r2SCAN+rVV10 with PBEsol's Born charges and ε∞ run on rock-salt CaO with 4 Be for Ca in 16 formula units, one quasi-random cell, stress-free, space group P1, pseudocubic axes a ≤ b ≤ c, single domain at 0 K and fixed strain (remark: this method missed its lab check) finished: mean static permittivity = 10.8, static permittivity along a = 10.0, static permittivity along b = 11.2, static permittivity along c = 11.2
r2SCAN run on hydroxylated monoclinic HfO2(001), with 7.6 bridging OH per nm², then modified (OH replaced by Cl: 5.7 per nm²), recoil ejection of HfCl from the surface, kick along the outward normal to the group HfCl as a whole with ligands that it shared with its neighbours, which has 4 Hf-O, 1 Hf-Cl and 1 Cl-Hf bonds to the surface and whose Hf lies 2.52 Å below the highest atom, 1.06 nm² cell at 0 K (remark: on a coarse k-mesh that may miss the band edges) finished: calculated band gap of the slab (before the kick) = 4.11 eV
ωB97M-V/C-PCM//B3LYP-D4 run on wet-etch step in which HF in water breaks the Si-C bond of the SiC or SiCO model cluster Si(OH)3-CH2SiH3, 6 further explicit waters, etchant at 1 mol/L, dissociative path (remark: this method missed its lab check; the change with temperature is unreliable) finished: log10 of the Eyring rate per bond in s⁻¹ (80 °C, 1 mol/L of etchant) = -13.4
r2SCAN+rVV10//rev-vdW-DF2 run on dissociation of adsorbed Hf(NH3)F4 into adsorbed Hf(NH2)F4 and H on the Hf/N-terminated HfN(100) surface (remark: the same calculation in rev-vdW-DF2 missed its lab check) finished: activation barrier from the adsorbed reactant = 1.08 eV